1. thermal ALD of ScSi on Sc/Si-terminated ScSi(010) (axes c < a < b) from Sc(acac)3, then SiHCl3, then H2, doses: 10 Pa for 2 s then 100 Pa for 10 s then 100 Pa for 10 s, with 5 s purges, acac: acetylacetonate: a mean-field microkinetic model on rev-vdW-DF2 (worse than guessing on published processes) (remark: this model missed its lab check; the model has no silicide that is richer in Si; the precursor already loosens a ligand as it lands; the model has no sink for the precursor's carbon, so any that stays limits growth; some by-products' volatility is assumed; saturation is unsure, as dense layers rebuild the surface; no growth of ScSi, with solid SiC favoured; that may be false, as this functional puts deposition too far uphill) net growth per cycle (GPC) of Sc at 100 °C 0.00 atoms/nm²